Calculated properties

Within r2SCAN on HSE06 geometries, interstitial Mn in diamond cubic Si [Fd-3m] (charge +2, spin 5/2, about Td symmetry, nucleus: Si with 4 Si at 2.35 to 2.36 Å, 5.96 Å from the atom with the most spin, mean of 12 alike) (remark: the isotropic part lacks core polarization) is found to have an isotropic hyperfine constant a(²⁹Si) of -0.60 MHz and a b(²⁹Si) (A∥ = a + 2b) of -0.24 MHz.